| crystal | space group | case | theory | remark | result | expt. |
|---|---|---|---|---|---|---|
| Sn4MgS3Se2 | Cm, No. 8 | - | PBE0@PBE | - | calculated band gap 1.01 eV | - |
| Al2O3 | Pna21, No. 33 | under biaxial strain of -2% in the (001) plane | r²SCAN+D3(BJ)-ATM | - | m_e* 0.40 mₑ | - |
| GeZrO4 | Cmmm, No. 65 | +2% [010] uniaxial strain | PBEsol | - | strain energy per atom 5.729 meV/atom; axial stress under uniaxial loading (tensile positive) 8.493 GPa | - |
| In2Te3 | R-3m, No. 166 | at p = 4.5 GPa | r²SCAN+D3(BJ) | - | calculated band gap 0.00 eV | In2Te3 (F-43m) at ambient pressure: band gap 1.0 eV (298 K) |
| thortveitite-type In2Si2O7 | - | - | HSE06@PBE | - | calculated lowest direct bandgap 4.440 eV | - |
| SnIn2Ag4Sb | Pmm2, No. 25 | at p = 6 GPa | PBEsol | - | near-Fermi-level density of states (DOS, window half-width ≈ 0.2 eV) 0.381 states/eV per atom | - |
| HfTi2V3N6 | C2/m | - | LDA | doubtful: it includes the strain energy of another functional's geometry | heat of formation -2.01 eV per atom | - |
| GaInY6C2 | Fm-3m, No. 225 | - | PET-MAD-S 1.6 (machine-learned potential) | - | atomic volume 23.2 Å^3/atom | - |